DFT results

According to GGA-PBE, GeBiSbTe₄ (space group Pm) (remark: doubtful) has a CBM effective mass of 0.23 m₀.
At the SevenNet-0+D3(BJ) (machine-learned potential) level, a two-dimensional crystal of δ-CdI₂O₆ (1L nanosheet) shows a cleavage energy Ecl of 0.83 J/m2.
According to GGA-PBEsol, ordered Hf₀.₁₂₅Zr₀.₈₇₅N (space group C2/m) has a density of states N(E) averaged over approximately EF ± 0.4 eV of 0.317 states/eV per atom.
At the DFT-LDA level, a sheet of AlB3N4 (remark: doubtful: the cell and its end members may not have kept one structure) shows an alloy formation energy referenced to the corresponding BN and AlN sheets of 265.2 meV per atom.
According to GGA-PBE, Al₅GaN₆ (aluminum gallium nitride) (space group P31m) has a theoretical width of the largest electronic gap close to EF of 3.810 eV and a theoretical energy separation between the highest filled and lowest empty states of 3.810 eV.
According to GGA-PBEsol, Ta₃NbSi₄C₈ (space group I4̄m2) has a length of lattice vector a of 6.406 angstrom and a lattice constant c of 9.548 angstrom.
According to GGA-PBEsol, BaPbNb₂O₆ (barium lead niobium oxide) (space group P4/mmm) has an atomic volume of 13.4 A^3/atom.
At the PET-MAD-S 1.6 (machine-learned potential) level, the Sr-Ca-Hg-Sn compound Sr₃CaHg₂Sn₂ (space group P4̄m2) shows a S-wave velocity of the polycrystalline material of 2.215 km s⁻¹ and an elastic Debye temperature θD of 231.5 K.
According to GGA-PBEsol, the (100) surface of MoPt (space group Pmma) (4.5 Å film) has a density of states N(E) averaged over approximately EF ± 0.2 eV of 1.284 states/eV per atom.
At the SCAN level, a Sb-for-Pb substitution (Sb_Pb) (site 1 of 2) in Pb₄SnSe₅ (lead tin selenide) (space group R3̄m) (Sb doping level: 25%) shows a theoretical energy separation between the highest filled and lowest empty states of 0.000 eV.
According to GGA-PBEsol, the ramsdellite MnO₂ (001) surface (6.9 Å slab) (remark: not the ground state) has a total magnetic moment per atom of 1.00 μB/atom.
At the PBE0@PBE level, the wurtzite SiC (101̄0) surface (13.3 Å layer with hydrogen surface passivation) shows a theoretical min. direct gap of 4.647 eV. Experiment gives bulk SiC (3C, F-43m) a smallest direct gap of 6.0 eV (298 K).
According to HSE, a two-dimensional crystal of bulk Janus 3R-MoSSe (1L nanosheet) (remark: doubtful) has an IP of 6.44 eV.
At the PET-OMat-S (machine-learned potential) level, the (100) surface of FeNiSi2 (space group P21) (8.9 Å film) shows a surface energy σ of 1.58 J/m2.
At the GGA-PBE level, the ordered In₀.₅Ga₀.₅As (112̄0) surface (space group P3m1) (4.2 Å slab) shows a mean nearest-neighbour distance of 2.481 angstrom, a film thickness (nucleus to nucleus) of 2.804 angstrom and a shortest interatomic distance of 2.432 angstrom.
At the GGA-PBEsol level, the (100) surface plane of LaTaO₄ (lanthanum tantalum oxide) (space group I4̄m2) (6.0 Å slab) shows an IP of 5.33 eV.
According to PBEsol+D3(BJ)-ATM, the GaAl₄PAs₄ (112̄0) surface (space group R3m) (4.0 Å slab) has a surface energy σ of 0.89 J/m2.
At the GGA-PBE level, the (001) surface plane of Zn-Pt compound ZnPt (space group P2₁3) (9.7 Å slab) (remark: doubtful: it includes the strain energy of another functional's geometry) shows a surface energy σ of 1.24 J/m2.
According to SCAN, Pt₃PdGe₂Si₂ (space group Pm) has a density of states N(E) averaged over approximately EF ± 0.4 eV of 0.259 states/eV per atom.
According to HSE, ordered AlP₀.₅As₀.₅ (space group R3m) has a theoretical min. direct gap of 2.981 eV.
According to GGA-PBE, the hcp Ir (0001) surface (space group P6₃/mmc) (15.6 Å slab) has a surface energy σ of 2.16 J/m2.
At the GGA-PBEsol level, the (100) surface of rutile-type ZrO2 (space group P42/mnm) (12.3 Å film) (remark: doubtful: it includes the strain energy of another functional's geometry) shows a surface energy σ of 1.20 J/m2. As measured, ZrO2 (monoclinic, P21/c) has a mean surface energy of 3.4 J/m² (surface enthalpy, anhydrous surface, averaged over facets, calorimetry on nanoparticles).
At the PET-MAD-S 1.6 (machine-learned potential) level, Si3C (space group P-4m2) shows an atomic volume of 14.5 A^3/atom.
At the PBE+D3(BJ) level, the (100) surface plane of Cd₂ZnSe₃ (cadmium zinc selenide) (space group I4̄m2) (8.5 Å slab) (remark: doubtful: it includes the strain energy of another functional's geometry) shows a surface energy σ of 0.50 J/m2.
At the r²SCAN level, Bi substituting for Zr (site 2 of 2) in Zr3SiO8 (space group Cmmm) (1 in 6) shows a ΔE_sub of 8.27 eV.
At the GGA-PBE level, the orthorhombic PdSi (001) surface (9.3 Å slab) shows a mean nearest-neighbour distance of 2.444 angstrom, a film thickness (nucleus to nucleus) of 8.214 angstrom and a shortest interatomic distance of 2.419 angstrom.
At the GGA-PBE level, the (10-10) surface of Al5InN6 (space group P31m) (9.6 Å film) shows a surface energy σ of 2.07 J/m2.
At the rSCAN level, AgGaSbCl (space group R3m) (remark: doubtful: it includes the strain energy of another functional's geometry) shows an enthalpy of formation of -0.39 eV atom⁻¹.
According to vdW-DF-C09, a neutral vacant Cd site (Vac_Cd) in Cd₃Zn₃TeS₂Se₃ (space group P31m) (relative to the pure elements, supercell of 36 atoms) (remark: doubtful: it includes the strain energy of another functional's geometry) has a ΔEf of 3.29 eV.
At the GGA-PBE level, a Pb-for-Bi substitution (Pb_Bi) in β-Bi₂Ti₄O₁₁ (1 in every 4 substituted) shows a length of lattice vector a of 14.89 angstrom, a b-axis lattice constant of 3.796 angstrom, a lattice constant c of 10.32 angstrom, an average distance from the dopant site to its 5 nearest neighbors of 2.464 angstrom and a change in cell volume per atom of 0.494 %.
According to GGA-PBE, the RbO₃Cl (112̄0) surface (space group R3m) (9.1 Å slab) has a theoretical min. direct gap of 5.224 eV.
According to PET-MAD-S 1.6 (machine-learned potential), the (010) surface plane of Y₂O₃ (yttrium oxide) (space group Pbcn) (5.8 Å slab) has a surface energy σ of 1.64 J/m2. As measured, Y2O3 (cubic, Ia-3) has a mean surface energy of 1.66 J/m² (surface enthalpy).